Simulation summary

formula	symmetry	system	theory	remark	result
BaInVF<sub>6</sub>	#156	-	r²SCAN+U	-	Ba root mean square displacement (1D RMSD) at 298 K 0.120 Å; In root mean square displacement (1D RMSD) at 298 K 0.168 Å; V root mean square displacement (1D RMSD) at 298 K 0.098 Å; F root mean square displacement (1D RMSD) at 298 K 0.145 Å
olivine-type dicalcium germanate	-	-	hybrid DFT (HSE06)	-	electronic dielectric constant 2.86; n 1.69; optical anisotropy Δn 0.048; below-gap reflectance 0.066; α<sub>e</sub> 9.25 Å³ per formula unit
hexagonal YGaO<sub>3</sub>	#185	-	DFT (r2SCAN)	-	spontaneous polarization 6.5 μC/cm²; ferroelectric switching barrier (upper bound) 3.0 meV atom⁻¹; polar double-well depth (upper bound) 3.0 meV atom⁻¹; upper bound on the theoretical polarization switching field 9.2 MV/cm; nonpolar reference energy per atom above the polar state 3.0 meV atom⁻¹
monoclinic yttrium oxytungstate	-	absolute temperature 300 K	DFT (r2SCAN)	-	phonon frequency below which 50% of the heat is carried 55 cm^-1; phonon frequency below which 90% of the heat is carried 148 cm^-1
BaLaAuTe<sub>2</sub>Se	#63	n-type carriers	HSE06 + SOC	-	thermopower S with 1e+18 carriers/cm³ at 600 K -542 μV K⁻¹; thermopower S with 1e+19 carriers/cm³ at 600 K -347 μV K⁻¹; thermopower S with 1e+20 carriers/cm³ at 600 K -173 μV K⁻¹; thermopower S with 1e+21 carriers/cm³ at 600 K -59 μV K⁻¹
Magnéli phase Ti<sub>7</sub>O<sub>13</sub>	-	-	hybrid DFT (HSE06)	-	electronic dielectric constant 6.43; n 2.54; optical anisotropy Δn 0.508; below-gap reflectance 0.189; α<sub>e</sub> 32.8 Å³ per formula unit
BaZnOTe	#186	-	r²SCAN+rVV10 and r²SCAN	signs depend on the cell's orientation	e<sub>15</sub> 0.23 C/m²; e<sub>31</sub> 0.03 C/m²; e<sub>33</sub> 0.12 C/m²
LaS2	Pnma	holes	HSE06 + SOC	-	thermopower S with 1e+18 carriers/cm³ at 300 K 593 μV K⁻¹; thermopower S with 1e+19 carriers/cm³ at 300 K 395 μV K⁻¹; thermopower S with 1e+20 carriers/cm³ at 300 K 198 μV K⁻¹; thermopower S with 1e+21 carriers/cm³ at 300 K 44 μV K⁻¹